Simulation summary

Ga2InSb2 in P-3m1 by PET-OMat-S (machine-learned potential) => elastic constant C44 16.77 GPa, Poisson's ratio (Hill average) 0.335, longitudinal speed of sound in a polycrystal 2.886 km/s, transverse speed of sound in a polycrystal 1.437 km/s, elastic Debye temperature 156.6 K
BaCu2Si in P63/mmc by PET-MAD-S 1.6 (machine-learned potential) => elastic constant C44 14.40 GPa, Poisson's ratio (Hill average) 0.304
ordered HgS0.6Se0.4 in R3m by Stillinger-Weber (force field) => elastic constant C44 19.63 GPa, Poisson's ratio (Hill average) 0.341, longitudinal speed of sound in a polycrystal 3.370 km/s, transverse speed of sound in a polycrystal 1.657 km/s, elastic Debye temperature 186.3 K
Na2BF5 in I41/amd by PET-MAD-S 1.6 (machine-learned potential) => elastic constant C44 23.09 GPa, highest zone-centre vibration of the computed cell 1069 cm⁻¹, Poisson's ratio (Hill average) 0.283, longitudinal speed of sound in a polycrystal 5.061 km/s, transverse speed of sound in a polycrystal 2.786 km/s, elastic Debye temperature 391.5 K
ordered In1.5Al0.5O3 in P-6m2 by MACE-MPA-0 (machine-learned potential) => elastic constant C44 76.41 GPa, Poisson's ratio (Hill average) 0.330, longitudinal speed of sound in a polycrystal 6.345 km/s, transverse speed of sound in a polycrystal 3.194 km/s, elastic Debye temperature 457.3 K
Zr2PdP3 in P-4m2 by PET-MAD-S 1.6 (machine-learned potential) => elastic constant C44 7.87 GPa, Poisson's ratio (Hill average) 0.388, longitudinal speed of sound in a polycrystal 5.231 km/s, transverse speed of sound in a polycrystal 2.242 km/s, elastic Debye temperature 290.7 K
EuAg2GaGe in I4mm by MACE-MPA-0 (machine-learned potential) => elastic constant C44 29.11 GPa, Poisson's ratio (Hill average) 0.319, longitudinal speed of sound in a polycrystal 3.390 km/s, transverse speed of sound in a polycrystal 1.748 km/s, elastic Debye temperature 209.4 K
YPt5Al2 in I4/mmm by PET-OMat-S (machine-learned potential) => elastic constant C44 81.35 GPa, Poisson's ratio (Hill average) 0.321, longitudinal speed of sound in a polycrystal 4.265 km/s, transverse speed of sound in a polycrystal 2.190 km/s, elastic Debye temperature 289.4 K
VP in P-6m2 by DFT (PBEsol) => elastic constant C44 206.8 GPa, highest zone-centre vibration of the computed cell 416.8 cm⁻¹, Poisson's ratio (Hill average) 0.241, longitudinal speed of sound in a polycrystal 8.084 km/s, transverse speed of sound in a polycrystal 4.721 km/s, elastic Debye temperature 664.6 K
CdCo3O4 in P-4m2 by PET-OMat-S (machine-learned potential) (remark: not the ground state) => elastic constant C44 41.30 GPa, Poisson's ratio (Hill average) 0.396, longitudinal speed of sound in a polycrystal 5.237 km/s, transverse speed of sound in a polycrystal 2.173 km/s, elastic Debye temperature 308.8 K
Cd4HgTe5 in I-4m2 by Stillinger-Weber (force field) => elastic constant C44 22.14 GPa, Poisson's ratio (Hill average) 0.308, longitudinal speed of sound in a polycrystal 3.273 km/s, transverse speed of sound in a polycrystal 1.724 km/s, elastic Debye temperature 177.3 K
Mg6HgS6Se in R3m by PET-OMat-S (machine-learned potential) => elastic constant C44 16.28 GPa, Poisson's ratio (Hill average) 0.344, longitudinal speed of sound in a polycrystal 5.016 km/s, transverse speed of sound in a polycrystal 2.443 km/s, elastic Debye temperature 282.7 K
CdGa4P4Te in R3m by PET-OMat-S+D3(BJ) (machine-learned potential) => elastic constant C44 14.29 GPa, Poisson's ratio (Hill average) 0.330, longitudinal speed of sound in a polycrystal 4.714 km/s, transverse speed of sound in a polycrystal 2.375 km/s, elastic Debye temperature 281.2 K
Ni3Au2Bi in P-6m2 by SevenNet-0 (machine-learned potential) => elastic constant C44 25.40 GPa, Poisson's ratio (Hill average) 0.376, longitudinal speed of sound in a polycrystal 3.521 km/s, transverse speed of sound in a polycrystal 1.567 km/s, elastic Debye temperature 205.4 K
K2BeO2 in I4/mmm by MACE-MPA-0 (machine-learned potential) => elastic constant C44 5.39 GPa, Poisson's ratio (Hill average) 0.336, longitudinal speed of sound in a polycrystal 4.697 km/s, transverse speed of sound in a polycrystal 2.337 km/s, elastic Debye temperature 294.4 K
Be2SnSiP4 in I-4 by PET-OMat-S (machine-learned potential) => elastic constant C44 72.03 GPa, Poisson's ratio (Hill average) 0.213, longitudinal speed of sound in a polycrystal 6.981 km/s, transverse speed of sound in a polycrystal 4.215 km/s, elastic Debye temperature 525.2 K